DFT results

| Crystal | System | Theory | Remark | Fermi-referenced Cu 2p3/2 XPS binding energy calibrated to a single measured peak [eV] | Cu 2p3/2 relative binding energy (substrate line set to zero) [eV] | Initial-state contribution to the Cu 2p3/2 core-level shift relative to the substrate peak [eV] | Final-state term of ΔEB(Cu 2p3/2) relative to the substrate peak [eV] |
|---|---|---|---|---|---|---|---|
| bare Cu(111) | surface Cu atom (bonded to 9 Cu, and to O of the adsorbate; 0.1 Å above the adsorbate-free surface's top heavy atom) beside intact adsorbed benzaldehyde, coverage 1.14 per nm² | r²SCAN ΔSCF on r²SCAN+rVV10 geometries | its lab check passed, but had no case like this | 932.52 | -0.28 | -0.17 | -0.11 |